First-principles data

| Crystal | Symmetry | Case | Method | E_strained − E_unstrained [meV atom⁻¹] | Average in-plane stress (tensile positive) [GPa] |
|---|---|---|---|---|---|
| InAl2N3 | Imm2 | +2.4% biaxial strain in the (001) plane | PET-MAD-S 1.6 (machine-learned potential) | 10.08 | 5.483 |